SbVNbO₆ (P1̄) was studied in PBE+U, where its lattice constant a equals 4.927 Å, its lattice constant b equals 5.568 Å and its lattice constant c equals 8.687 Å.
Within PBE, Y₃GaN₄ (P3m1) is found to have a lattice constant a of 3.764 Å, a lattice constant c of 10.83 Å, a density of 4.902 g/cm³ and a mean distance to the nearest neighbour of 2.162 Å.